Computed values

At the r2SCAN meta-GGA level, a Ti–C defect pair (Ti(Si)–C(i)) in 4H-SiC (P63mc) (4H polytype, -2 charge state, Si site with 4 C neighbors at 1.88–1.89 Å and C site with 4 Si neighbors at 1.88–1.90 Å) (remark: such values missed their lab check; the frozen core may make Si's shifts 10 to 20% too large) shows an initial-state Si 2p binding-energy shift from the perfect crystal (one atom 2.3 Å from the defect's centre) of -1.13 eV, an initial-state Si 2p binding-energy shift from the perfect crystal (one atom 2.4 Å from the defect's centre) of -1.45 eV, an initial-state Si 2p binding-energy shift from the perfect crystal (one atom 2.9 Å from the defect's centre, the 3rd highest in value of 3 sorts there) of -1.45 eV, an initial-state Si 2p binding-energy shift from the perfect crystal (one atom 2.9 Å from the defect's centre, the 2nd highest in value of 3 sorts there) of -0.91 eV, an initial-state Si 2p binding-energy shift from the perfect crystal (one atom 2.9 Å from the defect's centre, the highest in value of 3 sorts there) of -0.81 eV and an initial-state Si 2p binding-energy shift from the perfect crystal (one atom 3.6 Å from the defect's centre) of -0.68 eV.